First-principles data

FePtNi2 (Pmmm, orthorhombic) by SevenNet-l3i5 (machine-learned potential) -> G_VRH 61.31 GPa, polycrystalline Young's modulus (Hill) 166.5 GPa, Poisson's ratio from the Hill-averaged bulk and shear moduli 0.358, longitudinal acoustic velocity (polycrystalline average) 4.734 km/s, S-wave velocity of the polycrystalline material 2.225 km/s, θ_D from elastic constants 322.6 K